{"compound": "A15 AuNb₃", "system": "Ge_{Au} defect, 1 of 8 replaced", "method": "r2SCAN+rVV10", "substitution energy [eV]": -1.1}
{"compound": "Zr2InC", "space_group": "R-3m", "system": "Mg substituting for In, 1 in 7", "method": "r²SCAN", "substitution energy [eV]": 1.0}
{"compound": "GaMnRh₆", "space_group": "Pmmm", "system": "In_{Ga} defect, 1 of 4 replaced", "method": "GGA-PBEsol", "substitution energy [eV]": 0.8}
{"compound": "Cr2Hf2C3", "space_group": "P-1", "system": "Mn substituting for Cr, 1 in 10", "method": "HSE", "remark": "doubtful", "substitution energy [eV]": -3.0}